With PBEsol, we obtain for antisite mixing between the sublattices of Ru1 Si1 in Pm-3m (degree of long-range order η = 0.91, 1 for perfect order, 0 for a random alloy) a typical distance from Ru to the nearest Ru of 2.87 Å, a typical distance from Ru to the nearest Si of 2.47 Å and a typical distance from Si to the nearest Si of 2.82 Å.

Calculations on randomly distributed Ru vacancies in Al3 Ru2 in I4/mmm (3.0 defects per 100 lattice sites, i.e. 8% of the Ru sublattice) with PBEsol yield a typical distance from Ru to the nearest Ru of 3.01 Å, a typical distance from Ru to the nearest Al of 2.50 Å and a typical distance from Al to the nearest Al of 2.70 Å.